Simulation summary

The (010) surface of orthorhombic MoW3Ta in Fmm2, no. 42 (6.7-Å-thick slab) was studied in EAM (force field), where its surface energy equals 2.37 J m⁻².

Within optB88-vdW, the (110) surface of tetragonal HfMgN2 in I-42d, no. 122 (3.4-Å-thick slab) (remark: doubtful: it includes the strain energy of another functional's geometry) is found to have a surface energy of 1.90 J m⁻².

Within DFT (PBEsol), the (100) surface of tetragonal NbTiO4 in I-4m2, no. 119 (5.9-Å-thick slab) (remark: doubtful: it includes the strain energy of another functional's geometry) is found to have a surface energy of 0.77 J m⁻².

Within PET-OMat-S+D3(BJ) (machine-learned potential), the (0001) surface of alpha-quartz GeO2 (5.6-Å-thick slab) is found to have a surface energy of 1.75 J m⁻².

Within RPBE, the (110) surface of cubic AgNaO in F-43m, no. 216 (10.1-Å-thick slab) (remark: doubtful: it includes the strain energy of another functional's geometry) is found to have a surface energy of 0.22 J m⁻².

The (110) surface of tetragonal TiSiO4 in I41md, no. 109 (6.6-Å-thick slab) was studied in DFT (PBE), where its surface energy equals 0.59 J m⁻².

The (010) surface of FeB-type LaSi in Pnma (4.0 Å film) was studied in DFT (r2SCAN), where its surface energy equals 0.88 J m⁻².

The (11-20) surface of trigonal Ga2InAsSb2 in P3m1, no. 156 (6.5-Å-thick slab) was studied in PBE+D4 (remark: doubtful: it includes the strain energy of another functional's geometry), where its surface energy equals 0.69 J m⁻².

The (11-20) surface of rhombohedral ordered In0.2Ga0.4Al0.4Sb in R3m, no. 160 (8.9-Å-thick slab) was studied in MACE-MPA-0 (machine-learned potential), where its surface energy equals 0.43 J m⁻².

Within PET-MAD-S 1.6 (machine-learned potential), the (100) surface of tetragonal NbTaN in P4/nmm, no. 129 (6.2-Å-thick slab) is found to have a surface energy of 2.87 J m⁻².

Within DFT (PBE), the (010) surface of orthorhombic TiGeO4 in Cmmm, no. 65 (6.5-Å-thick slab) is found to have a surface energy of 0.57 J m⁻².

The (110) surface of cubic AlCoNi in F-43m, no. 216 (3.9-Å-thick slab) was studied in MEAM (force field), where its surface energy equals 1.03 J m⁻².